DFT results

Within transition-state theory on ωB97M-V//r2SCAN+rVV10, bis(2,4-dimethylpentadienyl)ruthenium adsorbed on a full inhibitor layer of acetylacetone (enol) (bound by Hacac + NH2* → C5H7O2* + NH3; 3.4 per nm²) on a-Si3N4 with 4.3 NH2/nm² and 4.3 NH/nm² (in-plane cell area 1.16 nm²) (remark: not checked against measurements; one patch of a glass that a learned potential made; the slab has a lower form; with estimated vibrations) is found to have a log10 of the rate coefficient for molecular desorption in s⁻¹ at 150 °C of 10.8 and a log10 of the rate coefficient for molecular desorption in s⁻¹ at 250 °C of 12.3. Within transition-state theory on optB88-vdW//r2SCAN+rVV10, butanethiol adsorbed on Si(100)-(2×1), with one Cl on each dimer atom (1.18 nm² cell) (remark: not checked against measurements) is found to have a log10 of the rate coefficient for molecular desorption in s⁻¹ at 150 °C of 12.2 and a log10 of the rate coefficient for molecular desorption in s⁻¹ at 250 °C of 13.0. Within transition-state theory on ωB97M-V//r2SCAN+rVV10, a full inhibitor layer of aniline (bound by aniline → aniline*) on non-crystalline Al2O3 with an areal fluorine density of 7.2 atoms nm⁻² (1.11 nm² periodic slab, molecular surface concentration 0.9 nm⁻²) (remark: r2SCAN+rVV10 missed its lab check on layers' densities and losses; one more molecule would fit; one patch of a glass that a learned potential made; the slab has a lower form) is found to have a log10 of the rate coefficient for molecular desorption in s⁻¹ at 150 °C of -5.3, a log10 of the rate coefficient for molecular desorption in s⁻¹ at 250 °C of -0.8, a log10 of the rate coefficient for molecular desorption in s⁻¹ at 350 °C of 2.2 and a log10 of the rate coefficient for molecular desorption in s⁻¹ at 450 °C of 4.4. Within transition-state theory on optB88-vdW//r2SCAN+rVV10, dicarbonyl(cyclopentadienyl)(ethyl)ruthenium adsorbed on a full inhibitor layer of butanethiol (bound by BuSH → C4H9S* + ½ H2; 5.7 per nm²), less one molecule per cell, on clean (0001) surface of ruthenium (in-plane cell area 1.57 nm²) (remark: not checked against measurements; with estimated vibrations) is found to have a log10 of the rate coefficient for molecular desorption in s⁻¹ at 150 °C of 9.6, a log10 of the rate coefficient for molecular desorption in s⁻¹ at 250 °C of 11.2 and a log10 of the rate coefficient for molecular desorption in s⁻¹ at 350 °C of 12.3. Tetraisopropoxohafnium adsorbed on a full inhibitor layer of aniline (bound by aniline → C6H6N* + ½ H2; 5.4 per nm²) on clean (111) surface of copper (in-plane cell area 1.48 nm²) was studied in transition-state theory on rev-vdW-DF2//r2SCAN+rVV10 (remark: not checked against measurements; with estimated vibrations), where its log10 of the rate coefficient for molecular desorption in s⁻¹ at 150 °C equals 12.5. Within transition-state theory on rev-vdW-DF2//r2SCAN+rVV10, tetrakis(dimethylamido)titanium adsorbed on a full inhibitor layer of acetic acid (bound by AcOH + OH* → C2H3O2* + H2O; 3.4 per nm²) on amorphous SiO2 surface with an OH density of 4.1 nm⁻² (in-plane cell area 1.45 nm²) (remark: not checked against measurements; one patch of a glass that a learned potential made; the slab has a lower form; with estimated vibrations) is found to have a log10 of the rate coefficient for molecular desorption in s⁻¹ at 150 °C of 12.8. Within transition-state theory on r2SCAN+rVV10, trichloro(cyclopentadienyl)hafnium adsorbed on a full inhibitor layer of bis(dimethylamino)dimethylsilane (bound by SiMe2(NMe2)2 + H* → SiC4H12N* + C2H7N; 1.7 per nm²) on amorphous HfO2 surface with an OH density of 6.7 nm⁻² (in-plane cell area 1.19 nm²) (remark: not checked against measurements; one patch of a glass that a learned potential made; with estimated vibrations) is found to have a log10 of the rate coefficient for molecular desorption in s⁻¹ at 150 °C of 12.5. Within transition-state theory on rev-vdW-DF2//r2SCAN+rVV10, bis(ethylbenzene)molybdenum adsorbed on a full inhibitor layer of (dimethylamino)trimethylsilane (bound by SiMe3(NMe2) → SiC5H14N* + ½ H2; 2.0 per nm²) on clean (110) surface of molybdenum (in-plane cell area 1.54 nm²) (remark: not checked against measurements; a structure isn't fully relaxed; with estimated vibrations) is found to have a log10 of the rate coefficient for molecular desorption in s⁻¹ at 150 °C of 12.1. Within transition-state theory on rev-vdW-DF2//r2SCAN+rVV10, bis(cyclopentadienyl)dimethylhafnium adsorbed on a full inhibitor layer of ethanol (bound by EtOH → C2H5O* + ½ H2; 6.7 per nm²) on clean (110) surface of tungsten (in-plane cell area 1.48 nm²) (remark: not checked against measurements; with estimated vibrations) is found to have a log10 of the rate coefficient for molecular desorption in s⁻¹ at 150 °C of 12.7. Tetrakis(dimethylamido)hafnium adsorbed on a full inhibitor layer of trimethoxy(propyl)silane (bound by Si(nPr)(OMe)3 → SiC5H13O2* + CH3O*; 1.3 per nm²) on bare C54-phase TiSi2(001) (in-plane cell area 1.57 nm²) was studied in transition-state theory on rev-vdW-DF2//r2SCAN+rVV10 (remark: not checked against measurements; the slab has a lower form; with estimated vibrations), where its log10 of the rate coefficient for molecular desorption in s⁻¹ at 150 °C equals 12.4. PCl3 adsorbed on Si0.5Ge0.5(100)-(2×1), with one Cl on each dimer atom (1.22 nm² cell) was studied in transition-state theory on HSE06-D3(BJ)//r2SCAN+rVV10 (remark: not checked against measurements; one random arrangement of the alloy), where its log10 of the rate coefficient for molecular desorption in s⁻¹ at 150 °C equals 12.6. Bis(ethylcyclopentadienyl)ruthenium adsorbed on a full inhibitor layer of bis(dimethylamino)dimethylsilane (bound by SiMe2(NMe2)2 + H* → SiC4H12N* + C2H7N; 2.3 per nm²) on hydroxylated m-ZrO2(-111) with 4.5 bridging OH/nm² (in-plane cell area 1.33 nm²) was studied in transition-state theory on r2SCAN+rVV10 (remark: not checked against measurements; the reference layer relaxed to a lower form; with estimated vibrations), where its log10 of the rate coefficient for molecular desorption in s⁻¹ at 150 °C equals 12.6. Bis(ethylcyclopentadienyl)ruthenium adsorbed on a full inhibitor layer of acetic acid (bound by AcOH + OH* → C2H3O2* + H2O; 5.6 per nm²) on Cu2O(100) with 5.6 bridging OH per nm² (a model of copper's native oxide) (1.43 nm² cell) was studied in transition-state theory on HSE06-D3(BJ)//r2SCAN+rVV10 (remark: not checked against measurements; with estimated vibrations), where its log10 of the rate coefficient for molecular desorption in s⁻¹ at 150 °C equals 11.8. Within transition-state theory on rev-vdW-DF2//r2SCAN+rVV10, aniline adsorbed on TiN(111), with a full layer of F in the places of the next N (0.93 nm² cell) (remark: not checked against measurements) is found to have a log10 of the rate coefficient for molecular desorption in s⁻¹ at 150 °C of 12.6. HfCl4 adsorbed on a full inhibitor layer of (dimethylamino)trimethylsilane (bound by SiMe3(NMe2) + H* → SiC3H9* + C2H7N; 2.7 per nm²) on a-WO3 surface (4.1 OH nm⁻²) representing the native oxide of tungsten (in-plane cell area 1.46 nm²) was studied in transition-state theory on HSE06-D3(BJ)//r2SCAN+rVV10 (remark: not checked against measurements; one patch of a glass that a learned potential made; with estimated vibrations), where its log10 of the rate coefficient for molecular desorption in s⁻¹ at 150 °C equals 11.2, its log10 of the rate coefficient for molecular desorption in s⁻¹ at 250 °C equals 12.2 and its log10 of the rate coefficient for molecular desorption in s⁻¹ at 350 °C equals 12.9.